Computed values

formula, symmetry, system, theory, remark, result, measured
tetragonal Y3Ru2Pb, P4/mmm, -, HSE06, -, average DOS within approximately ±0.2 eV of the Fermi level 0.433 states/eV per atom, -
rhombohedral CaPtGe2, R-3m, -, HSE06, -, average DOS within approximately ±0.2 eV of the Fermi level 0.237 states/eV per atom; mean Fermi velocity ⟨vF⟩ 9.515 10⁵ m/s, -
FeB-type TiSi, Pnma, -, AM05, -, average DOS within approximately ±0.2 eV of the Fermi level 0.311 states/eV per atom, -
hexagonal SrAgAl, P-62m, at the lattice parameters of SrAgIn, HSE06, -, average DOS within approximately ±0.2 eV of the Fermi level 0.492 states/eV per atom, -
Ti6PdPt, Pm-3, -, revTPSS, -, average DOS within approximately ±0.2 eV of the Fermi level 1.262 states/eV per atom, -
rhombohedral PtNi2In4, R-3m, -, mBEEF, -, average DOS within approximately ±0.2 eV of the Fermi level 0.534 states/eV per atom, -
tetragonal Cr4Al, I4/m, -, HSE06, -, average DOS within approximately ±0.2 eV of the Fermi level 0.436 states/eV per atom; Voigt–Reuss–Hill shear modulus 144.4 GPa; modulus of elasticity (Hill average) 361.3 GPa; elastic stiffness constant C11 421.4 GPa; elastic stiffness constant C12 157.6 GPa; elastic stiffness constant C13 141.2 GPa, -
cubic CaRuO3, Pm-3m, -, PBEsol, -, average DOS within approximately ±0.2 eV of the Fermi level 0.612 states/eV per atom; spin polarisation of the electronic states near the Fermi level 13.69 %; highest spin moment of any atom 0.771 μ_B, -
MgSc3S, Cmmm, -, PBEsol, -, average DOS within approximately ±0.2 eV of the Fermi level 0.705 states/eV per atom, -
monoclinic RhCu4Al5, C2/m, -, LDA, -, average DOS within approximately ±0.2 eV of the Fermi level 0.279 states/eV per atom, -
Heusler Co2MnGa, Fm-3m, -, LDA (VWN), -, average DOS within approximately ±0.2 eV of the Fermi level 0.559 states/eV per atom; mean Fermi velocity ⟨vF⟩ 1.842 10⁵ m/s; spin polarisation of the electronic states near the Fermi level 79.00 %; highest spin moment of any atom 2.567 μ_B, "ordered moment = 3 μB (L21, for Mn)"
tetragonal Sr2RuSnO6, P4/mmm, -, PBEsol, -, average DOS within approximately ±0.2 eV of the Fermi level 0.385 states/eV per atom; spin polarisation of the electronic states near the Fermi level 14.36 %; highest spin moment of any atom 0.406 μ_B, -
hexagonal CuAg6Sn2, P-62m, -, r2SCAN, "doubtful: the k-mesh, or the interpolation on it, may be too coarse", average DOS within approximately ±0.2 eV of the Fermi level 0.226 states/eV per atom, -
orthorhombic PtIrNi2Al4, Amm2, -, PBEsol, -, average DOS within approximately ±0.2 eV of the Fermi level 0.356 states/eV per atom, -
RbCuScF6, P312, -, r2SCAN, "doubtful: the average over energy may be far from the value at the Fermi level itself, and can even change the other way", average DOS within approximately ±0.2 eV of the Fermi level 0.618 states/eV per atom, -
Y6Sc2CN, P4/mmm, -, HSE06, -, average DOS within approximately ±0.2 eV of the Fermi level 0.901 states/eV per atom, -